DFT results

Calculations on an adlayer of Cp on N-terminated ε-TaN(10-11) (1.96 nm² cell) with rev-vdW-DF2 (remark: not checked against measurements) yield a mean formation energy per adsorbate (0.5 per nm², against CH4(g) and H2(g)) of 3.68 eV, a mean formation energy per adsorbate (1.0 per nm², against CH4(g) and H2(g)) of 3.72 eV, a mean formation energy per adsorbate (1.5 per nm², against CH4(g) and H2(g)) of 3.74 eV, a mean formation energy per adsorbate (2.0 per nm², against CH4(g) and H2(g)) of 3.80 eV, a mean formation energy per adsorbate (2.6 per nm², against CH4(g) and H2(g)) of 3.94 eV and a mean formation energy per adsorbate (3.1 per nm², against CH4(g) and H2(g)) of 4.00 eV.
With ωB97M-V without VV10//ωB97X-D3(BJ), we obtain for gaseous MoCp(OMe) (name: (cyclopentadienyl)(methoxo)molybdenum) a dipole moment of 0.34 D.
Calculations on fluorinated wurtzite ZnO(0001) (5.6 bridging F/nm²) after substitution of 3.7 O/nm² by 2 F each (1.08 nm² surface cell) with rev-vdW-DF2//r2SCAN+rVV10 (remark: the polar slab has an unscreened field) yield a shift of the vacuum level from the unmodified surface (against the potential deep in the slab) of 0.58 eV.
With r2SCAN+rVV10, we obtain for the reaction Mo(cht)(CO)3 → Mo(cht)(CO)2* + CO (Mo(cht)(CO)3 = tricarbonyl(cycloheptatriene)molybdenum) at a full inhibitor layer of acetylacetone (enol) (bound by Hacac + NH2* → C5H7O2* + NH3; 3.4 per nm²) on amorphous Si3N4 with 4.3 NH2 and 4.3 NH per 100 Å² of surface (1.16 nm² supercell) (remark: not checked against measurements; from a constrained structure, not a true saddle; its edge-sharing tetrahedra may be unusually reactive; one patch of a glass that a learned potential made; the slab has a lower form) a transition-state energy (relative to the separated reactants) of 5.63 eV, an activation barrier (from the adsorbed state) of 6.28 eV and a shift of the transition-state energy by the inhibitor (inhibited less uninhibited surface, each at its best site) of 5.05 eV.
With r2SCAN ΔSCF on r2SCAN+rVV10 geometries, we obtain for an N atom (bonded to 2 C and Si, and to Ru of the surface; one of 2 alike) of intact adsorbed SiMe2(NMe2)2 on bare RuAl(110) (coverage 1.00 per nm²) (remark: its lab check passed, but had no case like this; the hole is probably overscreened in this small cell) a core-level N 1s binding energy (from the Fermi level, calibrated to one measured line) of 399.63 eV.
With r2SCAN, we obtain for an O atom (bonded to 3 Ga; 2.96 Å from the defect) (the lower in coupling of 2 such) at an O vacancy (charge 0; the missing O was bonded to 3 Ga; nearest metals Ga at 1.2 Å, Ga at 1.9 Å, Ga at 2.5 Å, Ga at 3.3 Å and Ga at 3.4 Å) in amorphous Ga2O3 (remark: such values missed their lab check; a learned potential made the glass; includes a lasting rearrangement of the glass) a quadrupole coupling C_Q of ¹⁷O of 5.30 MHz and a field-gradient asymmetry η of 0.26.
Calculations on the gas-phase dissociative ionization e⁻ + iPrCpH → C5H5 (SMILES [C]1=CC=CC1) + iPr⁺ + 2 e⁻ (parent molecule: 1-isopropylcyclopentadiene) with r2SCAN-D4//ωB97X-D3(BJ) yield a thermochemical threshold energy at 0 K of 11.47 eV.
With r2SCAN+rVV10//rev-vdW-DF2, we obtain for pentane-2,4-dionate on the Mo(111) surface (1.55 nm² cell, acac: acetylacetonate) (remark: not checked against measurements; lies above a mixture of thinner and denser layers in rev-vdW-DF2) a mean formation energy per adsorbate (1.3 per nm², against CH4(g), H2O(g) and H2(g)) of 2.59 eV.
Calculations on a 180° domain wall on the (100) plane of Pca2_1 ZrO2 (tetragonal distortion pattern preserved, polar layers aligned, strain perpendicular to the polar axis of 0% along a and +3% along b) with HSE06 on r2SCAN+rVV10 geometries (remark: not checked against measurements) yield a theoretical band gap (of a single domain, on the supercell's k-mesh) of 5.44 eV, a theoretical band gap (with the walls, on the supercell's k-mesh) of 5.39 eV, a valence band edge relative to a single domain's of 0.00 eV and a conduction band edge relative to a single domain's of -0.05 eV.
With r2SCAN+rVV10 on r2SCAN geometries, we obtain for germanium interstitial in amorphous SiO2 (ground-state site in each structural model, averaged over models) (remark: not checked against measurements; a learned potential made the glass; charge or spin leaves the guest in some cells; inside a band) a transition level above valence band (+3/+2) of -1.39 eV.
Calculations on the gas-phase reaction C6H5NH2 + SiCl(OSiH3)3 → HCl + Si(OSiH3)3(NHC6H5) (second reactant: a molecular model of a chloride; surface modeled: silica) with transition-state theory with Eckart tunneling on PW6B95-D3(BJ)//ωB97X-D3(BJ) (remark: not checked against measurements) yield a log10 of the rate constant in cm³ molecule⁻¹ s⁻¹ (100 °C, high-pressure limit) of -23.9, a log10 of the rate constant in cm³ molecule⁻¹ s⁻¹ (200 °C, high-pressure limit) of -22.6, a log10 of the rate constant in cm³ molecule⁻¹ s⁻¹ (300 °C, high-pressure limit) of -21.7 and a log10 of the rate constant in cm³ molecule⁻¹ s⁻¹ (400 °C, high-pressure limit) of -21.0.
Calculations on the reaction Ta-N + H2O → Ta-OH + H-N of one molecule with one Ta-N bond in vitreous Ta3N5 (for one representative 1.91 Å Ta–N bond, attacked Ta coordinated by 4 N, leaving N by 3 Ta, at 109° and 133° to the breaking bond) with PBE0-D3(BJ) on r2SCAN+rVV10 geometries (remark: a learned potential made the glass) yield a theoretical gap of the cell at Γ (before the molecule comes) of 3.05 eV.
Calculations on BaMg2Si2 (I4/mmm, no. 139) (at the r2SCAN equilibrium geometry) with PBEsol yield a ballistic conductance per area (across the (001) plane) of 0.172 ×10¹⁵ S/m², a ballistic conductance per area (across the (100) plane) of 0.172 ×10¹⁵ S/m², a ballistic conductance per area (across the (110) plane) of 0.175 ×10¹⁵ S/m², a ballistic conductance per area (across the (101) plane) of 0.178 ×10¹⁵ S/m² and a ballistic conductance per area (across the (111) plane) of 0.178 ×10¹⁵ S/m².
Calculations on the Mg_Si–C_O center in α-quartz SiO2 (charge 0, spin 1, about C1 symmetry, nucleus: O with 1 C at 1.35 Å, 1 Si at 1.69 Å and 1 Mg at 2.13 Å, 1.35 Å from the atom with the most spin) with PBEsol on HSE06 geometries (remark: the ground state is unsure) yield an isotropic ¹⁷O hyperfine coupling a of -0.97 MHz, an axial ¹⁷O hyperfine coupling b (A∥ = a + 2b) of 8.32 MHz, a quadrupole coupling eQVzz/h of ¹⁷O of -8.07 MHz and a net spin on the atom (in its Voronoi cell) of 0.193 electrons.
With optB88-vdW//rev-vdW-DF2, we obtain for an adlayer of CH3C on the Si-terminated (111) surface of CoSi2 (surface cell area 1.12 nm²) (remark: not checked against measurements) a mean formation energy per adsorbate (0.9 per nm², against CH4(g) and H2(g)) of 2.40 eV.
With r2SCAN-D4/SMD//B3LYP-D4, we obtain for silicon nitride Si-N scission by HF2⁻ with NH4⁺ (aqueous, cluster model SiF3-N(SiH3)2) (3 extra explicit H2O, [preassociated etchant] = 1 M, associative mechanism) (remark: this method missed its lab check; the change with temperature is unreliable; rough, as its top isn't a saddle; ωB97M-V's Si-N barriers are far below those from measured etch rates) a log10 of the Eyring rate per bond in s⁻¹ (80 °C, 1 mol/L of preassociated etchant) of 7.1.
Calculations on an O atom (bonded to 2 In and 1 Ga at 1.84 to 2.19 Å) in amorphous mixed oxide of indium, gallium and zinc in the atomic proportions 1:3:2 (sample 4, generated by quenching, no defect introduced) with r2SCAN (remark: such values missed their lab check; a learned potential made the glass) yield a quadrupole coupling C_Q of ¹⁷O of 5.01 MHz and a field-gradient asymmetry η of 0.43.
With r2SCAN, we obtain for diamond-structure Ge (Fd-3m) in which B replaces 1.56% of the atoms (N_B = 6.8×10²⁰ cm⁻³) (periodic neutral impurities, r2SCAN lattice of the undoped host) (remark: not checked against measurements) a theoretical change in the band gap from the dopants' lattice strain alone of 0.050 eV.
With r2SCAN+rVV10, we obtain for the reaction SiMe3(OMe) → C4H11OSi* + H* (by C-H scission, on the surface's metal atoms; SiMe3(OMe) = methoxytrimethylsilane) on bare TiN(100) (1.16 nm² cell) (remark: this method missed its lab check on barriers) an activation barrier (from the adsorbed state) of 1.55 eV and a transition-state energy (relative to the separated reactants) of 0.52 eV.
Calculations on an O atom (bonded to 2 In and 1 Ga at 1.84 to 2.14 Å) in underdense amorphous InGaZnO4 of density 4.75 g/cm³ (sample 7, generated by quenching, no defect introduced) with LAK on r2SCAN geometries (remark: such values missed their lab check; a learned potential made the glass) yield a quadrupole coupling C_Q of ¹⁷O of 4.37 MHz.
Calculations on the reaction O-H* + Hf(NMe2)4 → O-Hf(NMe2)3* + HNMe2 (Hf(NMe2)4 = tetrakis(dimethylamido)hafnium) at a full inhibitor layer of ethanol (bound by EtOH + OH* → C2H5O* + H2O; 5.9 per nm²) on amorphous HfO2 surface with an OH density of 6.7 nm⁻² (1.19 nm² supercell) with rev-vdW-DF2//r2SCAN+rVV10 (remark: not checked against measurements; a lower path may exist; from a constrained structure, not a true saddle; one patch of a glass that a learned potential made) yield a transition-state energy (relative to the separated reactants) of 3.70 eV, an activation barrier (from the adsorbed state) of 4.38 eV and a shift of the transition-state energy by the inhibitor (inhibited less uninhibited surface, each at its best site) of 5.36 eV.
With transition-state theory on r2SCAN+rVV10, we obtain for the reaction Hf(NEtMe)4 → C12H31HfN4* + H* (by C-H scission; Hf(NEtMe)4 = tetrakis(ethylmethylamido)hafnium) at a full inhibitor layer of butanethiol (bound by BuSH → C4H9* + S* + ½ H2; 2.7 per nm²) on clean W(110) (1.48 nm² surface unit cell, gas-phase pressure of 10 Pa) (remark: not checked against measurements; a product has no bond to the surface, and might desorb; assumes that the H is carried off; the inhibitors move aside, over an unknown barrier; with estimated vibrations) a log10 of the net rate per site in s⁻¹, ignoring competing reactions (150 °C) of -6.5, a log10 of the net rate per site in s⁻¹, ignoring competing reactions (250 °C) of -6.7 and a log10 of the net rate per site in s⁻¹, ignoring competing reactions (350 °C) of -6.7.
Calculations on one H2O molecule in SiOCN glass (H atomic fraction 11%, model stoichiometry Si40O40N18C10H14) (at one cell's bottleneck, in a ring of 9 Si, 2 C, 2 N and 5 O atoms, centred 2.24 Å from the nearest atom of the undisturbed glass, closest contact O to H 2.26 Å, at the transition state) with r2SCAN+rVV10 (remark: the glass is a bond-switching model; for the intact gas, which may also react with the glass) yield a Bader charge of the molecule of 0.00 e, a longest bond length in the molecule of 0.969 Å, a largest displacement of an atom of the glass of 0.71 Å and a strain energy of the glass of 0.24 eV.
With r2SCAN+rVV10, we obtain for clean alpha-phase MoO3(010) substrate after SiH4 adsorption (molecular adsorption, coverage 0.77 nm⁻²) (remark: at best metastable, as a reacted form is lower in r2SCAN+rVV10) a deformation energy of the surface of 0.01 eV, a deformation energy of the adsorbate of 0.00 eV, an interaction energy of the deformed adsorbate and surface of -0.21 eV, a nonlocal dispersion term of the adsorption energy of -0.14 eV, a zero-point energy change on adsorption of 0.04 eV and a highest harmonic wavenumber of the adsorbate of 2250 cm-1.